DFT results

Crystal	Case	Method	Remark	Energy change on moving the solute from a substitutional site in bulk W to the segregation site [eV]
Ru solute atom at the [1-10]-axis Σ3 symmetric tilt CSL boundary on the (111) plane of bcc W	W substitutional site, 2.9 Å off the boundary plane, 1 solute/0.70 nm²	r2SCAN	this method missed its lab check	-0.34